DFT results

When CoCl2 on the Co/Si-terminated (100) surface of CoSi at an initial I coverage of 5.1 atoms nm⁻² (lateral cell area: 1.17 nm²) is calculated with rev-vdW-DF2 (remark: the layer rearranges into a higher form than its reference, and a lower one may exist; the search may have missed a lower arrangement of the layer), the closest Co(ads)–Si(surf) contact is 2.26 Å, the minimum Co(ads)-Co(surf) bond distance is 2.68 Å, the closest Cl(ads)–Co(surf) contact is 2.20 Å and the longest cobalt-chlorine bond length in the adsorbate is 2.29 Å.